When silicon on the carbon site paired with a carbon monovacancy in 4H-carborundum (P63mc) (4H polytype, charge +2, C1 symmetry) is calculated with RPBE at r2SCAN's lattice, the mean distance from Si to 4 Si neighbours (for the defect's Si) is 2.183 Å.